Calculated properties

BaIrRhSi₂ (#119), (1 0 0) slab, 4.1-Å-thick slab by r2SCAN meta-GGA => electronic density of states near the Fermi level (within about 0.2 eV) 0.471 states/eV per atom
VW₈ (#139), (1 1 0) slab, 19.9-Å-thick slab by HSEsol (remark: doubtful) => electronic density of states near the Fermi level (within about 0.2 eV) 0.443 states/eV per atom
HfVS₂Te₂ (#10) by DFT-LDA => electronic density of states near the Fermi level (within about 0.2 eV) 0.666 states/eV per atom, spin polarization ratio near the Fermi energy 54.53 %, largest atomic spin magnetic moment 1.063 μ_B
CrPd₄, (001) slab, about 8 Å thick, with vanadium in place of the outermost chromium by r2SCAN meta-GGA => electronic density of states near the Fermi level (within about 0.2 eV) 0.753 states/eV per atom, spin polarization ratio near the Fermi energy 42.74 %, largest atomic spin magnetic moment 3.559 μ_B
Mg₃In₂Ga (#65), (0 1 0) slab, 20.4-Å-thick slab by HSEsol => electronic density of states near the Fermi level (within about 0.2 eV) 0.358 states/eV per atom
Nb4W3 (R-3m) by optB86b-vdW => electronic density of states near the Fermi level (within about 0.2 eV) 0.775 states/eV per atom
V₅Ga₃ (#119), (1 0 0) slab, 9.1-Å-thick slab by r²SCAN+SOC => electronic density of states near the Fermi level (within about 0.2 eV) 0.793 states/eV per atom
USiS (#129), (1 0 0) slab, 5.6-Å-thick slab by r2SCAN meta-GGA => electronic density of states near the Fermi level (within about 0.2 eV) 0.832 states/eV per atom, spin polarization ratio near the Fermi energy 28.76 %, largest atomic spin magnetic moment 2.382 μ_B
V3Rh2Pt (P4/mmm), (110) surface, 5.7 Å film by HSEsol => electronic density of states near the Fermi level (within about 0.2 eV) 0.746 states/eV per atom
SrLaCo (Cmcm), (001) surface, 9.8 Å film by rMS-RPBEl => electronic density of states near the Fermi level (within about 0.2 eV) 0.922 states/eV per atom
Mn₅Ir (#189), (101̄0) slab, 15.1-Å-thick slab by HSE06 hybrid DFT => electronic density of states near the Fermi level (within about 0.2 eV) 0.670 states/eV per atom
Ba₂Zn (#139), (1 1 0) slab, 14.3-Å-thick slab by r2SCAN meta-GGA => electronic density of states near the Fermi level (within about 0.2 eV) 1.046 states/eV per atom